DFT-r2SCAN gives Rh4NiPt3Ge4 in #215 a calculated density of 12.00 g cm⁻³, a mean distance to the closest neighbouring atom of 2.456 Å, a unit cell dimension a of 5.710 Å, an average nearest-neighbor distance around Pt (CN = 4) of 2.490 Å and an average nearest-neighbor distance around Ni (CN = 4) of 2.422 Å. DFT-PBEsol predicts that Cd substituting for Al in Ac2VAlO6 in Fm-3m (1 in 4) has a DOS near E_F (about ±0.4 eV) of 0.308 states/eV per atom, a spin polarization near the Fermi level of 99.89 %, a total spin moment per cell of 7 μB and a maximum local spin moment of 1.623 μB. MACE-MPA-0+D3(BJ) (machine-learned potential) gives Mg2Zn3S2O3 in #1 an atomic volume of 14.8 Å3/atom. DFT-r2SCAN gives MgPt5Al2(100) in #139 (t_film = 8.0 Å) a surface formation energy of 1.77 J/m2.